Simulation summary

Crystal	Symmetry	Method	Result
hexagonal La2AgCuSi2 (lanthanum silver copper silicide)	P-6m2, no. 187	MACE-MPA-0 (machine-learned potential)	minimum optical phonon frequency ω_min at the Γ point (imaginary modes negative) 66.05 cm^-1
tetragonal Mg2SnSiN4	I-4, no. 82	DFT-PBEsol	minimum optical phonon frequency ω_min at the Γ point (imaginary modes negative) 225.7 cm^-1; ε∞ (isotropic average) 5.223
orthorhombic intermetallic CoCuAl2	Cmmm, no. 65	DFT (LDA)	minimum optical phonon frequency ω_min at the Γ point (imaginary modes negative) -61.27 cm^-1
monoclinic intermetallic CoPtCu5	Cm, no. 8	PET-OMat-S (machine-learned potential)	minimum optical phonon frequency ω_min at the Γ point (imaginary modes negative) 89.45 cm^-1
rhombohedral Sn2GeSi	R3m, no. 160	PET-OMAD-S (machine-learned potential)	minimum optical phonon frequency ω_min at the Γ point (imaginary modes negative) 42.79 cm^-1
InGaSe2	R3m	DFT (LDA)	minimum optical phonon frequency ω_min at the Γ point (imaginary modes negative) 47.42 cm^-1
orthorhombic TaNb2CN2	Imm2, no. 44	DFT-PBE	minimum optical phonon frequency ω_min at the Γ point (imaginary modes negative) 98.55 cm^-1
trigonal intermetallic Pt2NiCuAl5	P3m1, no. 156	DFT-PBEsol	minimum optical phonon frequency ω_min at the Γ point (imaginary modes negative) 56.80 cm^-1
monoclinic Mg4Zn3O7 (magnesium zinc oxide)	C2/m, no. 12	rigid-ion Morse (force field)	minimum optical phonon frequency ω_min at the Γ point (imaginary modes negative) 157.4 cm^-1
monoclinic intermetallic Au3CuSn4	C2/m, no. 12	PET-OMAD-S (machine-learned potential)	minimum optical phonon frequency ω_min at the Γ point (imaginary modes negative) 39.23 cm^-1
InGa3Se4	Cm	SevenNet-0+D3(BJ) (machine-learned potential)	minimum optical phonon frequency ω_min at the Γ point (imaginary modes negative) 36.09 cm^-1
orthorhombic Ta2AsP	Imm2, no. 44	DFT-PBEsol	minimum optical phonon frequency ω_min at the Γ point (imaginary modes negative) 131.0 cm^-1
trigonal Cs2AgGaCl6 (cesium silver gallium chloride)	P-3m1, no. 164	DFT-PBE	minimum optical phonon frequency ω_min at the Γ point (imaginary modes negative) 35.23 cm^-1; ε∞ (isotropic average) 2.865; n∞ (orientational average) 1.693; birefringence (ne − no) 0.068
monoclinic Hf2ZrS6 (hafnium zirconium sulfide)	C2/m, no. 12	PET-OMat-S+D3(BJ) (machine-learned potential)	minimum optical phonon frequency ω_min at the Γ point (imaginary modes negative) 59.88 cm^-1
rhombohedral Ti3HfCN3	R3m, no. 160	DFT-PBE	minimum optical phonon frequency ω_min at the Γ point (imaginary modes negative) 122.6 cm^-1
tetragonal Mg4ZnO5 (magnesium zinc oxide)	I4/mmm, no. 139	DFT-PBEsol	minimum optical phonon frequency ω_min at the Γ point (imaginary modes negative) 130.6 cm^-1; ε∞ (isotropic average) 3.560